1. orthorhombic silver metasilicate(021) surface [#19]: DFT-PBEsol (remark: may be polar) E_surf 0.8 J/m^2
2. monoclinic HfMg2O4 [#12]: DFT-HSE06 calculated E_g 5.5 eV
3. Ti2NbSn [Cmcm], wavelength: 633, thickness: 10: DFT-PBEsol lowest principal plasma energy 2.79 eV, ω_p,mid/ω_p,max (principal values) 0.91, power reflection coefficient at 633 nm 55 %, plasmonic quality factor −ε_1/ε_2 at 633 nm 0.00, lightness L* 78, a* 0.00
4. trigonal VNbGeC [#164]: DFT-r2SCAN K_0 194 GPa
5. monoclinic MgBF5 [#15]: DFT-r2SCAN r2SCAN high-frequency relative permittivity 1.81
6. cubic Ga2Au [#225]: DFT-r2SCAN magnetization M 0.0 μB per atom
7. manganese orthotitanate spinel [#227]: r2SCAN+U formation enthalpy -2.6 eV per atom; vs measured: Mn2TiO4 (phase not stated): formation enthalpy -1750 kJ/mol, or -2.5904 eV/atom (298 K)
8. orthorhombic In2CuSc [#63]: DFT-PBEsol K_0 87 GPa
9. tetragonal Ni8U [#139]: DFT-r2SCAN formation enthalpy -0.1 eV per atom
10. wurtsalt ZrZnN2: r2SCAN+rVV10 formation enthalpy -1.2 eV per atom
11. monoclinic Nb2Sr4O9 [#14]: HSEsol calculated direct band gap 4.80 eV, calculated band gap with SOC 4.79 eV, ρ 5.39 g/cm^3, E_hull (compound itself excluded from the hull) 6 meV atom⁻¹
12. triclinic Mo2AlNiO8 [#1]: r2SCAN+U K_0 196 GPa
13. rhombohedral Zn3RuHo2(20-25) surface [#166]: DFT-r2SCAN E_vac − E_F 3.3 eV
14. tetragonal Ca2Ge7O16 [#117]: DFT-HSE06 calculated direct band gap 5.11 eV, ρ 4.65 g/cm^3, E_hull (compound itself excluded from the hull) -15 meV atom⁻¹; vs measured: optical gap 5.5 eV (powder, diffuse reflectance)
15. orthorhombic GaHo3O6 [#36]: r2SCANh formation enthalpy -3.5 eV per atom
16. orthorhombic OsNbB(021) surface [#55]: DFT-r2SCAN E_surf 3.3 J/m^2
17. Sc2GeCl2 [R-3m]: DFT-HSE06 calculated direct band gap 1.00 eV
18. tetragonal CoMn8 [#139]: r2SCAN, from the optical spectrum Drude plasma frequency 3.52 eV
19. hexagonal Al4Ti8C3O [#194], temperature: 300, grain: 20: Boltzmann equation in r2SCAN (remark: without scattering by electrons; metallic, and in good metals electrons carry most of the heat; the lattice part leaves out scattering by electrons, so may be too high) BTE-calculated mean phonon thermal conductivity κ_ph at 300 K using the r²SCAN functional 19.01 W m-1 K-1, κ_lat along the lowest-conductivity axis (T = 300 K, BTE, r²SCAN) 16.58 W m-1 K-1, highest-to-lowest directional ratio of lattice thermal conductivity κ_l at 300 K obtained by solving the BTE with r2SCAN force constants 1.22, r²SCAN κ_l,avg at T = 300 K and grain size d = 20 nm 6.18 W m-1 K-1
20. MgZnSi2As4 [I-4]: DFT-r2SCAN maximum directional lattice thermal conductivity at 300 K from the Boltzmann transport equation with r2SCAN 16.41 W m-1 K-1
21. LaIrSi3 [I4mm]: isotropic Eliashberg theory in r2SCAN r2SCAN superconducting transition temperature from isotropic Eliashberg theory 0.6 K; vs measured: superconducting temperature 0.9 K
22. tetragonal CdMgSe2 [#115]: r2SCAN+rVV10 low-frequency dielectric constant 8
23. Y5GeTe5 [C2/m]: r2SCAN, from the optical spectrum Drude plasma frequency 2.68 eV
24. rhombohedral cesium dichloroiodide [#166]: optB86b-vdW magnetization M 0.0 μB per atom
25. bismuth ruthenate pyrochlore: DFT-PBEsol K_0 194 GPa
26. Fe6BC [Pmc21], (101) surface: DFT-r2SCAN E_surf 2.5 J/m^2
27. cubic MgLa3N [#221]: DFT-r2SCAN magnetization M 0.0 μB per atom
28. cubic GaNbOs2 [#225]: the Boltzmann equation for a metal (r2SCAN, scaled by Ziman's formula, with PBEsol's spin-orbit correction) Ziman resistivity ρ_e-ph at T = 77 K 4.84 μΩ-cm
29. monoclinic MnTlCsCl4 [#11]: r2SCAN+U+rVV10 shear modulus G 5 GPa, modulus of elasticity 13 GPa
30. orthorhombic GaY3O6 [#36]: strained cells' levels (r2SCAN, without spin-orbit coupling) deformation potential Ξ of the conduction band 2.4 eV
31. CuInGeSe4 [I-4]: r2SCAN+rVV10 ρ 5.35 g/cm^3, E_hull (compound itself excluded from the hull) -4 meV atom⁻¹, cohesive energy of the solid 3.53 eV per atom
32. hexagonal CuCaP [#194]: DFT-r2SCAN transport spin polarisation P_t (negative for minority spin) 0.00 %, lowest plasma frequency ω_p along any direction 0.32 eV, largest principal plasma frequency 0.59 eV, bulk resistivity times mean free path, ρ_0λ 535.2 10⁻¹⁶ Ω m², product of bulk resistivity and mean free path along the most favourable axis 435.2 10⁻¹⁶ Ω m², ρλ along the worst axis 989.9 10⁻¹⁶ Ω m²